DFT results

Crystal, Case, Method, Remark, "E_b (>0 bound) vs. interstitial H at 9.5 Å in Si₀.₇₅Ge₀.₂₅, E_F = E_VBM(Si₀.₇₅Ge₀.₂₅) [eV]", "E_b (positive = bound) vs. H_i at 9.5 Å depth in Si₀.₇₅Ge₀.₂₅, E_F = (E_V + E_C)/2 of Si₀.₇₅Ge₀.₂₅ [eV]", "Binding energy (positive if bound) relative to interstitial H 9.5 Å into the Si₀.₇₅Ge₀.₂₅, Fermi level at the CBM of Si₀.₇₅Ge₀.₂₅ [eV]"
Si dangling bond (backed by two Si and one Ge) with added H near the interface of nitrided SiO2 on Si0.75Ge0.25(110) strained to Si, "Si₀.₇₅Ge₀.₂₅ side of interface 2, d = 1.0 Å", r²SCAN, one site in one model; a lower structure may be missing; the same calculation in HSE06 missed its lab check, 2.31, 2.59, 2.24